{"formula": "CaBiCr2O8", "sg": "I-4m2", "xc": "r2SCAN", "J_s [T]": 0.070, "spin polarisation P(E_F) [%]": 100}